Calculated properties

TASK gives LuNiC$_{2}$ (space group Amm2, no. 38) (remark: not checked against measurements; the lattice has imaginary phonons at 295 K in one or more functionals) a ballistic conductance per area (across the (111) plane) of 0.437 ×10¹⁵ S/m² and a ballistic conductance per area (mean over all planes) of 0.362 ×10¹⁵ S/m².
r2SCAN with spin–orbit coupling gives LaIr$_{5}$ (space group P6/mmm, no. 191) (structure optimized with r2SCAN) a ballistic conductance per area (across the (0001) plane) of 0.921 ×10¹⁵ S/m², a ballistic conductance per area (across the (10-10) plane) of 0.583 ×10¹⁵ S/m², a ballistic conductance per area (across the (11-20) plane) of 0.591 ×10¹⁵ S/m² and a ballistic conductance per area (across the (10-11) plane) of 0.806 ×10¹⁵ S/m².
LAK gives YRh$_{2}$Si (space group P6$_{3}$/mmc, no. 194) (structure optimized with r2SCAN) a ballistic conductance per area (across the (0001) plane) of 0.467 ×10¹⁵ S/m², a ballistic conductance per area (across the (10-10) plane) of 0.156 ×10¹⁵ S/m², a ballistic conductance per area (across the (11-20) plane) of 0.157 ×10¹⁵ S/m² and a ballistic conductance per area (across the (10-11) plane) of 0.212 ×10¹⁵ S/m².
LAK predicts that Chevrel-phase YMo$_{6}$S$_{8}$ (space group R$\bar{3}$, no. 148) (structure optimized with r2SCAN) has a ballistic conductance per area (across the (0001) plane) of 0.247 ×10¹⁵ S/m², a ballistic conductance per area (across the (10-10) plane) of 0.0933 ×10¹⁵ S/m², a ballistic conductance per area (across the (11-20) plane) of 0.0931 ×10¹⁵ S/m² and a ballistic conductance per area (across the (10-11) plane) of 0.162 ×10¹⁵ S/m².